Computed values

compound & symmetry & case & method & remark & result & experimental value \\
\hline
MoWSb3 & Cm & - & SOGGA & - & computed E_gap 0.0 eV & - \\
silica & C2/c, #15 & substitutional vanadium on the Si site (site 1 of 2), 8.33% V & HSE06 hybrid DFT & - & computed width of the largest electronic gap close to E_F 2.956 eV; computed gap between the highest occupied and lowest unoccupied levels 2.956 eV; total spin magnetic moment of the cell 1 μ_B; max. atomic spin moment m_s 0.785 μ_B & undoped SiO2 (phase not stated): band gap = 9.0 eV (300 K) \\
barium bismuthate & R3, #146 & substitutional Sn on the Bi site (site 2 of 2), 1 in 8 & r2SCAN meta-GGA & - & total spin magnetic moment of the cell 1 μ_B; max. atomic spin moment m_s 0.146 μ_B & - \\
CoNi3Al4 & Pmmm & Cu substituting for Co, 1 in 4 & SOGGA & - & average DOS within approximately ±0.4 eV of the Fermi level 0.489 states/eV per atom & - \\
NbRuP & Pnma & (001) surface, 10.7 Å film & HSEsol & - & computed E_gap 0.0 eV & - \\
barium copper silicide Ba3Cu2Si4 & C2/m, #12 & neutral Si-on-Cu antisite, 27-atom cell, from the pure elements & DFT (PBEsol) & - & formation energy E_f -0.7 eV & - \\
δ-Pd2Al3 & P-3m1, #164 & - & HISS & - & average DOS within approximately ±0.4 eV of the Fermi level 0.194 states/eV per atom & - \\
SbSeCl & P21/m, #11 & 2D sheet, 1 layer & PBEsol+D3(BJ) & - & ionization potential 6.1 eV & - \\
ordered Ni7Ga0.5Al0.5 & P4/mmm, #123 & - & r2SCAN meta-GGA & - & a 4.962 angstrom; c-axis lattice parameter 7.016 angstrom & - \\
Cs-Cd-Zn-Pb compound Cs4CdZnPb2 & C2/m, #12 & neutral vacancy on the Cd sublattice, 32-atom cell, from the pure elements & HSE06 hybrid DFT & - & formation energy E_f 1.2 eV & - \\
Cs2PbGeBr6 & I4/mmm & I substituting for Br, 1 in 18 & PET-OMat-S (machine-learned potential) & - & ΔE_sub 0.5 eV & - \\
magnesium chromium fluoride MgCrF6 & P312, #149 & (11-20)-oriented surface, 4.8 Å film & r2SCAN meta-GGA & - & E_vac − E_CBM 7.6 eV & - \\
Ti-V-Pd compound Ti2VPd8 & C2/m, #12 & (100)-oriented surface, 13.1 Å film & OFR2 & - & average DOS within approximately ±0.2 eV of the Fermi level 0.756 states/eV per atom & - \\
Sc2Ag2CrW3O16 & P-4m2, #115 & - & PET-MAD-S 1.6 (machine-learned potential) & - & atomic volume 13 Å³ per atom & - \\
HfTa2AlC2 & P63/mmc & Ge substituting for C, 1 in 16 & HSE06 hybrid DFT & - & ΔE_sub 4.5 eV & - \\
Mg-Ag-Cu compound MgAg2Cu & I4/mmm, #139 & (100)-oriented surface, 6.0 Å film & r2SCAN meta-GGA & - & ⟨d_NN⟩ 2.741 angstrom; z_max − z_min of the slab's atomic positions 4.183 angstrom; shortest interatomic distance 2.725 angstrom & - \\
Cs2VOF5(100) & I4mm, #107 & 6.2 Å film & DFT (PBEsol) & - & ionization potential 7.5 eV & - \\
nickel gold tin antimonide Ni2AuSn2Sb2 & R-3m, #166 & (10-11)-oriented surface, 3.7 Å film & SevenNet-0 (machine-learned potential) & - & γ_surf 0.5 J/m² & - \\
strontium gold germanide Sr3Au2Ge2 & C2/m, #12 & (001)-oriented surface, 21.7 Å film & optPBE-vdW & - & average DOS within approximately ±0.2 eV of the Fermi level 0.726 states/eV per atom & - \\
hafnium tantalum niobium sulfide HfTaNb2S8 & C2/m, #12 & - & r2SCAN meta-GGA & doubtful: it includes the strain energy of another functional's geometry & E_f -1.3 eV atom⁻¹ & - \\
ZrTaW2C4 & P21/m & (010) surface, 6.2 Å film & r2SCAN meta-GGA & - & ⟨d_NN⟩ 2.048 angstrom; z_max − z_min of the slab's atomic positions 5.011 angstrom; shortest interatomic distance 1.886 angstrom & - \\
Au-Cu-Ga compound Au6Cu2Ga & C2/m, #12 & - & r²SCAN+SOC & - & average DOS within approximately ±0.4 eV of the Fermi level 0.285 states/eV per atom & - \\
hafnium titanium aluminum nitride HfTi7Al2N6 & P3m1, #156 & - & WC & - & computed gap between the highest occupied and lowest unoccupied levels 0.000 eV & - \\
beta-zinc oxalate & - & substitutional Ag on the Zn site, 1 in 4 & DFT-LDA & - & total spin magnetic moment of the cell 1 μ_B; max. atomic spin moment m_s 0.450 μ_B & - \\